A C atom (bonded to 2 H, C and Al; one of 3 alike) of intact adsorbed AlEt3 on amorphous SiO₂ with 4.1 Si-CH₃ groups/nm² (adsorption density 0.69 nm⁻²) was studied in PBEsol ΔSCF on r²SCAN+rVV10 geometries (remark: not checked against measurements; one small patch, and a learned potential made the glass; at best metastable, as a reacted form is lower), where its ΔBE(C 1s) vs. C bonded to 2 H, C and Al in AlEt3(g) equals -1.75 eV.

Within PBEsol ΔSCF on r²SCAN+rVV10 geometries, a C atom (in C12H33HfN4; bonded to 3 H and C; 3.8 Å above the adsorbate-free surface's top heavy atom; one of 3 alike) of reacted Hf(NEtMe)4 (turned into C12H33HfN4 (with H from the slab, on O)) on Al₂O₃ (amorphous, 7.2 surface OH per nm²) (adsorption density 0.45 nm⁻²) (remark: not checked against measurements; one small patch, and a learned potential made the glass; the surface is metastable, as it has a lower form; other products may be lower) is found to have a C 1s BE shift referenced to C attached to 3 H and one C in TEMAHf vapor of -0.05 eV.

A C atom (bonded to H and 2 C; one of 3 alike) of intact adsorbed MgCp2 on hydroxylated monoclinic HfO₂(1̄11) surface (2.3 terminal OH/nm², 2.3 bridging OH/nm²) (adsorption density 0.76 nm⁻²) was studied in HSE06 ΔSCF on r²SCAN+rVV10 geometries (remark: not checked against measurements; partly dissociated, with a bond stretched by over 18%), where its ΔEB(C 1s) relative to C bound to H, 2 C and Mg in the free Mg(C5H5)2 molecule equals -1.70 eV.

Within PBEsol ΔSCF on r²SCAN+rVV10 geometries, a C atom (bonded to 2 H, C and I) of intact adsorbed EtI on Ru(0001), with a quarter layer of O in hcp hollows (2×2) (coverage 0.99 per nm²) (remark: not checked against measurements) is found to have a core-level C 1s binding-energy shift (relative to C bonded to 2 H, C and I in gaseous EtI, after adding the adsorbate-free surface's work function) of -1.86 eV.

A C atom (bonded to O and 2 C, and to O of the surface) of intact adsorbed hexafluoroacetylacetone (enol) on 0.25 ML O(fcc)/Ir(111)-(2×2) (adsorption density 0.98 nm⁻²) was studied in r²SCAN ΔSCF on r²SCAN+rVV10 geometries (remark: not checked against measurements; a bond of the surface opens), where its core-level C 1s binding-energy shift (relative to C bonded to O and 2 C in gaseous Hhfac, 1.31, 1.36 and 1.52 Å from its heavy neighbours, after adding the adsorbate-free surface's work function) equals -1.08 eV, its initial-state part of the C 1s shift (relative to C bonded to O and 2 C in gaseous Hhfac, 1.31, 1.36 and 1.52 Å from its heavy neighbours, after adding the adsorbate-free surface's work function) equals 1.13 eV and its final-state (screening) part of the C 1s shift (relative to C bonded to O and 2 C in gaseous Hhfac, 1.31, 1.36 and 1.52 Å from its heavy neighbours, after adding the adsorbate-free surface's work function) equals -2.21 eV.

A C atom (in C2H6Al; bonded to 3 H and Al; one of 2 alike) of reacted AlMe3 (split into C2H6AlCl (with Cl from the slab, with no bond to the surface) and CH3 (on Si)) on Si(111) slab with every first-layer Si singly terminated by Cl (adsorption density 0.87 nm⁻²) was studied in HSE06 ΔSCF on r²SCAN+rVV10 geometries (remark: not checked against measurements; other products may be lower), where its ΔBE(C 1s) vs. C bonded to 3 H and Al in AlMe3(g) equals -0.74 eV.

Within RPBE ΔSCF on r²SCAN+rVV10 geometries, a C atom (in C6H6N; bonded to H and 2 C, and to Mo of the surface; C-C 1.43 to 1.46 Å, C-surface Mo 2.25 Å; one of 2 alike) of the adsorbed product of the step aniline → NHPh* + H* (aniline dissociates at a bond to H) on Mo(110) (clean surface) (adsorption density 0.89 nm⁻²) (remark: not checked against measurements; the product may have lower forms) is found to have a C 1s BE shift from C coordinated to H and 2 C in gaseous aniline (bonds to heavy atoms 1.39 and 1.40 Å), aligned to the vacuum level by adding the WF of the adsorbate-free surface of -1.37 eV.

Within PBEsol ΔSCF on r²SCAN geometries, a C_Si center in β-Si₃N₄ (charge -2, atom: C with 3 N at 1.51 to 1.53 Å and 1 Si at 1.94 Å, part of the defect) (remark: such values missed their lab check) is found to have a C 1s core-level binding energy shift relative to substitutional C on the Si site in charge state 0 of -4.31 eV.